Computed values

We ran rigid-ion Morse (force field) on zinc orthosilicate-III (remark: without LO-TO splitting) and found that its top zone-centre optical mode is 919 cm⁻¹.

We ran DFT (r2SCAN) on Pb₄SSe₂Te (space group P4/mmm) (-1% equibiaxial strain in (001)) and found that its volume per atom is 29.7 Å³/atom.

When SrAl₂O₄ (strontium monoaluminate) (space group C2) (+0.75% equibiaxial strain in (010)) is calculated with DFT (PBEsol), the lowest optical-branch frequency at the BZ center (negative for an imaginary mode) is 68.64 cm⁻¹, the average ε_∞ is 2.954 and the direction-averaged n(0) is 1.719. When unstrained SrAl2O4 (P21) is measured, the refractive index is 1.649 (at 589 nm, least principal value).

When PdTl₂F₆ (space group Fm3̄m) is calculated with DFT (r2SCAN) (remark: without LO-TO splitting), the top zone-centre optical mode is 589 cm⁻¹.

When RhCuGa₂ (space group I4̄m2) is calculated with DFT (LDA), the DOS within ~0.2 eV of E_F is 0.238 states/eV per atom and the mean Fermi velocity ⟨v_F⟩ is 7.989 10⁵ m/s.

When B₈As₇P (space group P3m1) is calculated with PET-MAD-S 1.6 (machine-learned potential), the Voigt–Reuss–Hill shear modulus is 123.7 GPa, the Young's modulus (Voigt–Reuss–Hill average) is 284.4 GPa, the maximum zone-centre phonon frequency ω_max of the modelled cell is 738.6 cm⁻¹, the formation energy referenced to the P63mc phases of BP and BAs is 8.003 meV per atom, the polycrystalline Poisson's ratio ν (Hill average) is 0.150 and the empirical-model Hv is 18.68 GPa.

When GeS₂ (germanium disulphide) (space group P2₁) is calculated with rev-vdW-DF2, the theoretical VBM–CBM gap is 1.55 eV. As measured, GeS2 (phase not stated) has a band gap of 3.4 eV.

When RbAg₂RhF₆ (space group R3̄) (+1.6% (112̄0) biaxial strain, out-of-plane dimension fixed) is calculated with DFT (r2SCAN), the mean distance to the closest neighbouring atom is 2.146 Å, the minimum distance from Ag to its nearest neighbors is 2.357 Å and the maximum first-shell bond length around silver is 2.369 Å.

When TiSi₄C₅ (space group I4̄) (+2.4% equibiaxial strain in (001)) is calculated with MS0, the total energy per atom referenced to zero strain is 13.18 meV per atom and the average in-plane normal stress (+ tensile, − compressive) is 7.912 GPa.

We ran DFT (r2SCAN) on Mg₂CdTeSe₂ (space group Cc) (remark: doubtful) and found that its m_h* (harmonic average over directions) is 0.472 mₑ.

When HgCu₂SiS₂Se₂ (space group Fmm2) is calculated with DFT (PBEsol) (remark: doubtful: two programs disagree under PBEsol), the m_h* (harmonic average over directions) is 0.401 mₑ.

We ran PBEsol+DMFT on Sc2MnAgC (space group P4/mmm) (+1.5% uniaxial strain along [001]) and found that its theoretical VBM–CBM gap is 0.00 eV.

When RhPtZnIn (space group Pmmm) is calculated with PET-MAD-S 1.6 (machine-learned potential), the volume per atom is 15.4 Å³/atom.

When RhPdCuAl (space group F4̄3m) (+3% (111) biaxial strain, out-of-plane dimension fixed) is calculated with DFT (PBEsol), the lowest optical-branch frequency at the BZ center (negative for an imaginary mode) is 148.6 cm⁻¹.

When SrSnS₂ (space group P2₁/m) is calculated with DFT (r2SCAN), the polycrystalline shear wave velocity is 2.235 km s⁻¹ and the elastic Debye temperature θ_D is 248.1 K.

We ran DFT (LDA) on Ti6Ga2O (space group Fm-3m) and found that its formation energy is -1.02 eV per atom.

We ran DFT (PBEsol) on Y₃Fe₂Zn (space group P4/mmm) (remark: doubtful: it relaxed to a cell whose proportions differ from the given one's by over 8%) and found that its DOS within ~0.2 eV of E_F is 1.477 states/eV per atom, its spin polarization around the Fermi energy is -59.58 %, its Voigt–Reuss–Hill shear modulus is 28.51 GPa, its Young's modulus (Voigt–Reuss–Hill average) is 74.97 GPa, its elastic stiffness c11 is 103.4 GPa and its elastic stiffness c12 is 46.71 GPa.

When Sc₂Co (space group I4/mcm) (with the lattice vectors of Nb₂Co) is calculated with PET-OMat-S (machine-learned potential), the lowest optical-branch frequency at the BZ center (negative for an imaginary mode) is -27.14 cm⁻¹.

When Si₇C (space group Amm2) (with the lattice vectors of Ge₇C) is calculated with DFT (LDA), the DOS within ~0.2 eV of E_F is 0.072 states/eV per atom.

When SrPt₃Sn₂ (space group P6/mmm) is calculated with rSCAN, the formation energy is -0.68 eV per atom.

We ran DFT (r2SCAN) on Cu₂AsTe (space group P6̄m2) and found that its phonon-limited basal-plane resistivity at 300 K is 21.31 μΩ cm, its c-axis electron-phonon resistivity at 300 K is 17.07 μΩ cm, its total EPC strength λ is 0.839 and its electron mean free path at 300 K is 4.761 nm.

We ran DFT (LDA) on MgZn₂Se₃ (space group P3m1) and found that its elastic Debye temperature θ_D is 261.8 K.

When Zr₂MoPd (space group P4/mmm) is calculated with PET-MAD-S 1.6 (machine-learned potential), the elastic stiffness c44 is 39.22 GPa, the polycrystalline Poisson's ratio ν (Hill average) is 0.353, the longitudinal sound velocity v_l (polycrystalline) is 4.488 km s⁻¹, the polycrystalline shear wave velocity is 2.140 km s⁻¹ and the elastic Debye temperature θ_D is 269.8 K.

We ran MACE-MPA-0 (machine-learned potential) on Li₂CaCd₂Te₄ (space group C2/m) (remark: without LO-TO splitting) and found that its top zone-centre optical mode is 243 cm⁻¹.